DFT results

| crystal | space group | case | functional | remark | result |
|---|---|---|---|---|---|
| the gas-phase reaction ReCp(CO)2(NH3) → ReCp(CO)2 + NH3 | - | - | ωB97M-V//PBE0-D3(BJ) in PySCF | not checked against measurements | ΔH_diss(298 K) of the bond 153.8 kJ/mol |
| decomposition of adsorbed Ru(acac)2 to adsorbed Ru(CH3C(O)CHC(CH2)O)(acac) and adsorbed atomic hydrogen on Ru(10-15) | - | acac: acetylacetonate | RPBE//rev-vdW-DF2 | - | reaction barrier measured from the adsorbed reactant 0.56 eV |
| Mo self-diffusion (bulk) | - | - | r2SCAN+rVV10 | the same calculation in r2SCAN missed its lab check | E_f(V_Mo) 3.21 eV; Mo self-interstitial atom formation energy 8.10 eV |
| orthorhombic NiSi | Pmmn, no. 59 | r2SCAN structure, axes a < b < c | LAK | - | G/A (ballistic) across (001) 0.585 ×10¹⁵ S/m²; G/A (ballistic) across (100) 0.497 ×10¹⁵ S/m²; G/A (ballistic) across (010) 0.474 ×10¹⁵ S/m²; G/A (ballistic) across (110) 0.490 ×10¹⁵ S/m²; G/A (ballistic) across (101) 0.559 ×10¹⁵ S/m²; G/A (ballistic) across (011) 0.537 ×10¹⁵ S/m² |
| a-Al2O3 slab with 7.2 surface OH per nm² | - | reaction [C6H13S]* + MoCl5 → Cl* + [C6H13S]MoCl4 at a full inhibitor layer of hexanethiol (bound by HexSH + OH* → C6H13S* + H2O; 4.5 per nm²), less one molecule per cell,, 1.11 nm² cell, gas at 10 Pa | transition-state theory on rev-vdW-DF2//r2SCAN+rVV10 | not checked against measurements; a higher saddle may lie on the way; from a constrained structure, not a true saddle; in the adsorbed product the ligand only bridges to the surface; one patch of a glass that a learned potential made; the products lie above the transition state; the slab has a lower form; the top may be a constrained point on the way into the layer; with estimated vibrations | log10(k_−1/s⁻¹) for the reverse step at 400 °C 6.4 |
| C-substituted CoSi2(110) (one Co replaced in the terminating Co/Si plane) | - | - | BEEF-vdW on rescaled rev-vdW-DF2 geometries | the same calculation in rev-vdW-DF2 missed its lab check on pure metals | energy of substituting carbon from gaseous CH4 less 2 H2 for cobalt, with the removed atom going to ferromagnetic solid cobalt 3.18 eV; segregation energy relative to the equivalent site 3.8 Å below the surface (negative if this site is favored) -1.08 eV |
| hydrogen at the coincidence-lattice interface of ruthenium (0001) with the nitrogen-terminated (111) face of TiN | - | one solute atom per 1.01 nm², matched at 16:13 surface cells, rotated by 13.9°, TiN strained by 0.3% and 0.3% | DFT-r2SCAN | this method missed its lab check; an idealized interface, with no sites tried inside the TiN | Δ(2γ_int) per solute atom in the Rice-Wang model, solute on the Ru fracture surface (negative = embrittling) -1.05 eV; change in work of separation per unit area (solute on the Ru fracture surface) -0.17 J m⁻² |
| ScNi2Ga | Fm-3m | - | DFT-PBEsol | not checked against measurements | total Fermi surface area, summed over both spins 35.4 Å⁻²; v_F (Fermi-surface average) 5.04 ×10⁵ m/s; electronic density of states at the Fermi energy, N(E_F) 0.588 states/(eV atom) |
| the gas-phase reaction GeCl2(OMe2) → GeCl2 + Me2O | - | - | a collision-limit estimate on r2SCAN-D4//PBE0-D3(BJ) | not checked against measurements | log10 k_∞ (s⁻¹), upper bound, 200 °C 10.5; log10 k_∞ (s⁻¹), upper bound, 300 °C 11.7; log10 k_∞ (s⁻¹), upper bound, 400 °C 12.5 |
| the reaction ScCp2* + AlH(CH3)2Cl* → Sc(CH3)Cp2* + AlH(CH3)Cl* on Al/Sc-terminated Al3Sc(111) | - | - | RPBE//rev-vdW-DF2 | only an estimate, as no saddle converged | E_TS − E_IS, with the reactants adsorbed separately as the initial state 1.01 eV |
| 4H-SiC(0001), with one H on each top Si atom, after adsorbing 2.0 H per nm² | - | removal of one surface atom as CH4(g), 0.98 nm² cell | HSE06//r2SCAN+rVV10 | not checked against measurements; a rebuilt layer, which a real surface needn't reach; an upper bound; on the hexagonally stacked one of this polytype's two terraces | E_removal (easiest site found, any ligands from the surface) 3.00 eV |
| bixbyite In2O3 | - | nearest-neighbor F_{i}–Ge_{In} pair, charge 0, on the In site with 6 O at 2.18 Å, atom: Ge with 6 O at 1.84 to 1.98 Å, part of the defect | DFT-r2SCAN | - | QTAIM atomic charge of Ge in the ground state 2.46 e |
| gaseous SiH2F2 | - | name: difluorosilane | ωB97M-V//ωB97X-D3(BJ) | - | ionisation energy (vertical) 12.82 eV; adiabatic ionisation energy 12.04 eV |
| gaseous TeH(OMe) | - | name: hydrido(methoxo)tellurium | ωB97X-D3(BJ) | - | zero point energy (ZPE) 1.322 eV; lowest normal-mode frequency (harmonic) 163 cm-1; highest harmonic vibrational frequency 3128 cm-1 |
| amorphous phase of In-Ga-Zn-O with 10:1:1 cation stoichiometry | - | O atom (bonded to 3 In at 2.06 to 2.11 Å), defect-free, quenched sample 2 | HSE06 on r2SCAN geometries | such values missed their lab check; a learned potential made the glass | ¹⁷O quadrupolar coupling constant C_Q 6.44 MHz |
| a-Ga-Zn-O (Ga:Zn = 1:2) containing an H_i defect | - | Fermi level at the conduction band minimum, against ½H2 | DD-PBE0 | a learned potential made the glass; not checked against measurements; some of its traps are shallow in r2SCAN, and may ionise in a larger cell | standard deviation of the defect formation energy across sites (q = -1) 0.25 eV |
| In-on-Al substitutional defect near the amorphous Al2O3/amorphous InGaZnO4 heterointerface | - | 0.8 Å into the amorphous Al2O3 from interface 1, at a site bonded to 4 O | TASK | one site in one model; shallow levels aren't counted | charge state stable throughout the band gap of amorphous InGaZnO4 0.00 e |
| Ta | Im-3m | O trapped at a vacancy, vacancies in equilibrium, under 1 bar each of H2O and H2, if no compound forms | PBEsol on rescaled r2SCAN geometries | not checked against measurements | log10 of the equilibrium concentration of dissolved O in atoms per host atom at 100 °C -12.4; log10 of the equilibrium concentration of dissolved O in atoms per host atom at 400 °C -7.4; log10 of the equilibrium concentration of dissolved O in atoms per host atom at 800 °C -5.0 |
| wurtzite BeO | P63mc | Ge on Be's site | DFT-r2SCAN | - | shortest Ge–O separation, defect charge +2 1.76 Å; Δr(Ge) from the lattice site, q = +2 0.04 Å; shortest Ge–O separation, defect charge +1 1.88 Å; Δr(Ge) from the lattice site, q = +1 0.02 Å; shortest Ge–O separation, defect charge 0 2.00 Å; Δr(Ge) from the lattice site, q = 0 0.07 Å |
| 3C-SiC (F-43m) with As on 1.56% of the C sites (7.6×10²⁰ cm⁻³) | - | periodic array of neutral dopants, at the undoped r2SCAN lattice, no spin-orbit coupling | HSE06 on r2SCAN geometries | this method missed its lab check | calculated doped-minus-undoped band gap difference using the host-like band edges -0.121 eV |
| gaseous WSF⁻ | - | anion of: fluorosulfidotungsten | ωB97M-V//ωB97X-D3(BJ) | a ground state's spin is unsure | ground state multiplicity M 3 |
| a shorted capacitor of polar (Pca21) HfO2 (001) between Zr-ended ZrN(111) electrodes | - | 8 cation planes thick, rock-salt ZrN strained to fit the film, abrupt single-domain model, polarization counted from cubic fluorite | TASK on r2SCAN+rVV10 geometries | the same calculation in r2SCAN+rVV10 missed its lab check; the electrode is strained by up to 6.9%; includes any change in the interface's bonding | n-type SBH difference between polarization states (away from minus toward the electrode) 0.68 eV |
| rutile-structured TiO2 with Ti-site Zr substitution (1 in 8 f.u.) | - | (101) film clamped to the lattice of IrO2, space group P-1, the ideal rutile cell's axes | PBEsol on r2SCAN+rVV10 geometries | not checked against measurements; for one orientation of the dopants | site-averaged aa component of the Ti Born effective charge tensor 6.35 e; ⟨Z*_bb⟩ of Ti 6.01 e; mean titanium Born dynamical charge along c 7.36 e; site-averaged aa component of the Zr Born effective charge tensor 6.28 e; ⟨Z*_bb⟩ of Zr 5.89 e; mean zirconium Born dynamical charge along c 7.14 e |
| Al-doped rutile TiO2 with 2 Al replacing Ti and 1 O vacancy per 24 formula units | - | lowest arrangement found, stress-free, space group Amm2, the ideal rutile cell's axes a ≤ b | r2SCAN+rVV10 | this method missed its lab check; functionals disagree on whether it's polar; the cell is polar, so this may be a frozen ferroelectric's response; undoped rutile TiO2 comes out much too soft | soft phonon frequency for polarization along a 75 cm-1; wavenumber of the soft transverse optical phonon polarised along b 75 cm-1; soft-mode frequency along the c axis 58 cm-1; proportion of the ionic dielectric response along a arising from the soft phonon 0.15; fraction of the b-axis ionic permittivity due to the soft mode 0.15; soft-mode share of the c-axis lattice permittivity 0.59 |